Computed values

tetragonal CrCo2Ni9 (P4/mmm, #123) by MACE-MPA-0 (machine-learned potential) => bulk modulus 212 GPa
tetragonal Y4AuZn (P4/mmm, #123), ε_biax = +1.2% in the (001) plane by BEEF-vdW => electronic DOS in a window of about ±0.2 eV centered on the Fermi energy 1.614 states/eV per atom, E_strain 2.035 meV per atom, mean biaxial stress (tension positive) 0.874 GPa